Calculated properties

AM05 predicts that ordered W0.5Mo0.5Te2 (Cm, No. 8) (remark: doubtful) has a mean electron mass of 0.46 electron masses. PBE+D3(BJ) predicts that a freestanding sheet of ordered W0.75Mo0.25S1.5Se0.5 (Cm, No. 8) (2 layers thick) (remark: doubtful) has a mean electron mass of 0.56 electron masses. DFT (PBE) gives InGa2Al2As5 (Cm) a mean electron mass of 0.04 electron masses. PBE+D3(BJ) predicts that ordered BeCd0.5Zn0.5TeSe (Cm, No. 8) has a mean electron mass of 0.16 electron masses. DFT (PBEsol) predicts that B3N2P (Cmc21, No. 36) has a mean electron mass of 0.38 electron masses. PBE+D3(BJ) gives a freestanding sheet of PtSSe5Sn2 (Cm, No. 8) (2 layers thick) (remark: doubtful) a mean electron mass of 0.73 electron masses. PBE+D3 predicts that a sheet of InTe (R3m) (1 layer) (remark: doubtful) has a mean electron mass of 0.14 electron masses. PBE+D3 gives Sb2S3 (antimony trisulfide) (Pnma, No. 62) a mean electron mass of 0.46 electron masses. AM05 predicts that CaMgTe2 (P3m1, No. 156) has a mean electron mass of 0.22 electron masses. PBE+D3 gives a freestanding sheet of As2Se3 (arsenic triselenide) (C2/m, No. 12) (1-layer slab) a mean electron mass of 0.12 electron masses. DFT (PBEsol) gives HfSe4Sn (C2, No. 5) a mean electron mass of 0.59 electron masses. DFT-LDA predicts that a sheet of BN (P-6m2) (2 layers) has a mean electron mass of 0.50 electron masses. PBE+D3(BJ) gives AsS3Sb (Pmn21, No. 31) a mean electron mass of 0.40 electron masses. WC predicts that ordered Ba0.25Ca0.75FCl (I4mm, No. 107) has a mean electron mass of 0.68 electron masses. DFT (PBE) predicts that ordered GaAl0.5In0.5O3 (R3, No. 146) has a mean electron mass of 0.25 electron masses. DFT (PBE) predicts that ordered In0.25Al0.75P (Cm, No. 8) has a mean electron mass of 0.41 electron masses. rVV10 gives a sheet of Ga4Se3S (Cm) (1 layer) a mean electron mass of 0.17 electron masses. PBE+D3(BJ) gives a freestanding sheet of CdI2-type hafnium disulfide (1-layer slab) a mean electron mass of 0.41 electron masses. r²SCAN+D3(BJ) predicts that Hg4TeSO8 (P2) has a mean electron mass of 0.34 electron masses. DFT-LDA gives MgZnSnGeO6 (R3) a mean electron mass of 0.26 electron masses. rev-vdW-DF2 gives a freestanding sheet of BiSbSnTe4 (R3m, No. 160) (1-layer slab) a mean electron mass of 0.10 electron masses. optB88-vdW gives a sheet of Bi3SbSeTe5 (Cm) (2 layers) a mean electron mass of 0.10 electron masses. DFT (PBEsol) predicts that AgCl2Na (P4/mmm, No. 123) has a mean electron mass of 0.29 electron masses. DFT-LDA predicts that B2NP (Cm, No. 8) (remark: doubtful) has a mean electron mass of 0.41 electron masses.